Simulation summary

Calculations on Ti3Se4Te2 [C2/m] with OFR2 yield a theoretical energy gap of 0.00 eV.